{"formula": "Cd6Ni", "sg": "R-3", "xc": "HSE", "calculated E_gap [eV]": 0.00}
{"formula": "PtPdCo3", "sg": "Imm2", "xc": "GGA-PBEsol", "magnetic moment [μB/atom]": 1.19}
{"formula": "TaCrNb2C4", "sg": "C2/m", "xc": "MACE-MPA-0 (machine-learned potential)", "bulk modulus B [GPa]": 303}
{"formula": "CsRb3Gd4Te8", "sg": "R-3m", "xc": "MACE-MPA-0 (machine-learned potential)", "lowest optical-branch frequency at the BZ center (negative for an imaginary mode) [cm⁻¹]": 36.18}
{"formula": "Co2PtTiSi2", "sg": "P-4m2", "xc": "DFT-LDA", "mean atomic volume [Å3/atom]": 13.8}
{"formula": "ScSiGe", "sg": "Cmcm", "xc": "GGA-PBEsol", "bulk modulus B [GPa]": 91}
{"formula": "calcium arsenide", "sg": "P63/mmc", "xc": "GW (G₀W₀@r²SCAN)", "calculated Eg (direct) [eV]": 2.589, "optical transition energy (median) [eV]": 5.241}
{"formula": "CuIn5", "sg": "P4/mmm", "xc": "optB88-vdW", "remark": "doubtful: it includes the strain energy of another functional's geometry", "formation energy [eV atom⁻¹]": 0.06}